Simulation summary

formula	space group	theory	result	measured
beta-nickel monoaluminide	-	r²SCAN+DMFT at 600 K with a fixed double counting, paramagnetic	band gap of the paramagnetic state from DMFT 0.0 eV	band gap = 0 eV (CsCl structure, metallic, no gap)
alpha-lithium aluminium oxide	R-3m, rhombohedral	AFQMC on cohesion (with the RPA's size correction)	AFQMC cohesive energy 5.70 eV/atom; ratio of the correlation contribution to the total cohesive energy 30 %	-
GaHf2Si	P21/m, monoclinic	r2SCAN meta-GGA	volume per atom 18 Å³/atom	-
ThFeAl4	Cmcm	r2SCAN meta-GGA	largest atomic magnetic moment 1.78 μB; saturation magnetic polarisation Js 0.00 T; Fermi-level spin polarization magnitude 0.00 %; energy of the lowest non-ferromagnetic order relative to the ferromagnetic state -43 meV per magnetic atom	-
BaAs3	C2/m, monoclinic	optB86b-vdW	volume per atom 27 Å³/atom	-
Cu7Rh	Fm-3m, cubic	r2SCAN meta-GGA	magnetization M 0.0 Bohr magnetons per atom	-
Cu3Se2	P-421m	DFT (PBEsol)	mass density 6.90 g cm⁻³; formation energy with respect to competing phases -24 meV per atom; total density of states (TDOS) at EF 1.03 per eV per atom	density = 6.604 g/cm³ (umangite, X-ray density)
V2MnO5	Cmcm, orthorhombic	HSE06 hybrid DFT	largest atomic magnetic moment 4.14 μB; saturation magnetic polarisation Js 0.00 T; energy of the lowest non-ferromagnetic order relative to the ferromagnetic state -12 meV per magnetic atom	-
PbFCl-type gadolinium oxide chloride	-	HSE06 hybrid DFT	computed smallest direct gap 6.09 eV	-
bismuth cuprate	P4/ncc, tetragonal	r2SCAN meta-GGA	mass density 8.58 g cm⁻³; formation energy with respect to competing phases -25 meV per atom; atomization energy per atom 3.99 eV/atom	density = 8.64 g/cm³ (kusachiite, X-ray density)
TeBr(20-3) surface	C2/m, monoclinic	r²SCAN+rVV10	E_surf 0.2 J/m2	-
SnIn2Y(001) surface	P4/mmm, tetragonal	r²SCAN+rVV10	E_surf 0.9 J/m2	-